Computed values

Measurements on AuSn2 (Pbca) find a formation enthalpy of -10.14 kcal/mol (298.15 K). We ran rMS-RPBEl on AuSn₂ in R3̄m, rhombohedral (remark: doubtful: it includes the strain energy of another functional's geometry) and found that its E_form is -0.18 eV/atom. We ran DFT (PBEsol) on Li2ScO2F in P-3m1 (remark: doubtful) and found that its hole effective mass mh* harmonically averaged over directions is 1.050 m_e.